Calculated properties

At the r2SCAN+D3(BJ) level, the (010) surface of BaAgF6 (C2/m) (7.7 Å film) shows a density of states within about 0.2 eV of the Fermi level of 0.367 states/eV per atom. At the HISS level, a cadmium dopant on an aluminum site (CdAl) in YGa4Al (Pmma, orthorhombic) (sublattice concentration 1/4) shows a density of states within about 0.4 eV of the Fermi level of 0.304 states/eV per atom. According to PBEsol, a carbon dopant on a germanium site (CGe) (site 2 of 6) in ordered Sn0.3Ge0.6Si0.1 (Cm, monoclinic) (sublattice concentration 1/18) has a substitution energy of 2.29 eV. At the PBEsol level, CaMgAg4In2 (C2/m, monoclinic) shows a volume of 19.7 Å³ per atom. According to r2SCAN, Ru5CoAl6 (P4/mmm) has a lattice constant a of 4.176 Å and a lattice constant c of 8.925 Å. At the HSE06 level, the LaRhPdSi2 (1 0 0) surface (I-4m2, tetragonal) (6.2 Å thick layer) shows a calculated band gap of 0.00 eV. According to HSE12, the lanthanum yttrium oxide (10-11) surface (P6/mmm, hexagonal) (16.2 Å thick layer) has a calculated smallest direct gap of 3.845 eV. According to OFR2, Cu6In2SnSb (Pmm2, orthorhombic) (remark: doubtful: it includes the strain energy of another functional's geometry) has an energy of formation of 0.09 eV per atom. At the r2SCAN+SOC level, a titanium dopant on a hafnium site (TiHf) in HfNi2Si2 (P4/nmm, tetragonal) (sublattice concentration 1/8) shows a substitution energy of 0.64 eV. According to HSE06, the BaSrCdPBi (0 1 0) surface (Cmc21, orthorhombic) (17.0 Å thick layer) has a calculated smallest direct gap of 0.254 eV. According to HSE06, P substituting for Te (site 4 of 4) in a sheet of ZrTiSe2Te2 (1 in 12) (remark: doubtful: it includes the strain energy of another functional's geometry) has a substitution energy of 0.88 eV. At the r2SCAN+rVV10 level, Hf6Fe5Ni (C2/m) shows a density of states within about 0.4 eV of the Fermi level of 0.575 states/eV per atom. According to GAM, the Ag2Zn3Ga2 (0 0 1) surface (C2/m, monoclinic) (13.0 Å thick layer) has a density of states within about 0.2 eV of the Fermi level of 0.268 states/eV per atom. According to PBEsol, a lead dopant on an aluminum site (PbAl) (site 2 of 2) in ordered LaIn0.2Al0.8 (P4/mmm, tetragonal) (sublattice concentration 1/16) has a density of states within about 0.4 eV of the Fermi level of 0.597 states/eV per atom. At the PBEsol level, Sb substituting for Se (next to 1 Cu) in CsLa2CuSe4 (Cmcm) (1 in 16) shows a substitution energy of 2.99 eV. According to PBEsol, the ordered Ga0.6Al0.4As (1 0 0) surface (I-4m2, tetragonal) (4.0 Å thick layer) has a surface energy of 0.61 J/m². According to optB88-vdW, Cr2Co (I4/mmm) has a density of states within about 0.2 eV of the Fermi level of 0.743 states/eV per atom and a mean Fermi velocity of 3.506 10⁵ m/s. According to optB86b-vdW, Sr3Nb2O7 (I4/mmm, tetragonal) has a density of states within about 0.4 eV of the Fermi level of 0.232 states/eV per atom. According to HSE06, La3Co3Ni3As5P (P2, monoclinic) (pair in the far arrangement) (remark: doubtful: it includes the strain energy of another functional's geometry) has an interaction energy of the pair (negative for attraction) of 0.222 eV. According to r2SCAN, the InAu3Sn (1 0 0) surface (Pmmn, orthorhombic) (7.4 Å thick layer) has a work function of 4.42 eV. According to SG4, a silicon dopant on a carbon site (SiC) (next to 6 Zr) in ordered Hf0.5Zr1.5C (P-3m1, trigonal) (sublattice concentration 1/12) (remark: doubtful: it includes the strain energy of another functional's geometry) has a substitution energy of 1.83 eV. According to optB88-vdW, the ZnAl (1 0 0) surface (P4/nmm, tetragonal) (4.2 Å thick layer) has a work function of 4.35 eV. At the HSE06 level, a neutral sulfur-on-selenium antisite defect (SSe) in Y2SSeH2 (P-3m1, trigonal) (cell size N_atoms = 54) shows a calculated widest gap near the Fermi level of 2.805 eV and a calculated gap between filled and empty levels of 2.805 eV. At the PBEsol level, the distrontium cerate (0 1 0) surface (Pbam, orthorhombic) (5.1 Å thick layer) shows an ionization potential of 4.21 eV. At the WC level, a neutral P vacancy (site 8 of 8) in Ta3W2Mo3P8 (Pm) (32-atom cell, from the pure elements) (remark: doubtful: it includes the strain energy of another functional's geometry) shows a defect formation energy of 3.84 eV. At the HSE06 level, Cd11InHg4Zn8S24 (P3m1, trigonal) (remark: doubtful) shows a largest spin moment on one atom of 0.000 μB. According to PBEsol, the Ti3ZnAl (0 0 1) surface (Cmcm, orthorhombic) (7.8 Å thick layer) has a work function of 3.91 eV. At the PBEsol level, strontium metavanadate (C2/c, monoclinic) shows an elastic Debye temperature of 256.7 K. At the r2SCAN+SOC level, Ga substituting for Sb (8-fold site) in La3TiSb5 (P63/mcm) (1 in 20) (remark: doubtful: it includes the strain energy of another functional's geometry) shows a substitution energy of 1.45 eV. According to PBEsol, a thin film exposing the (001) face of La2Au4Ag3 (~7 Å thick, indexed on the ordered crystal's axes, outermost Au replaced by Cu) has a work function of 3.50 eV. At the PET-OMat-S (machine-learned potential) level, a neutral lead interstitial (Pb_i) in Pb3Sn2S4Se (Imm2, orthorhombic) (supercell size: 30 atoms, reference: pure elements) shows a defect formation energy of 1.92 eV. According to r2SCAN, Bi substituting for Ge in Ni2Ge (P63/mmc) (1 in 12) has a density of states within about 0.4 eV of the Fermi level of 0.568 states/eV per atom.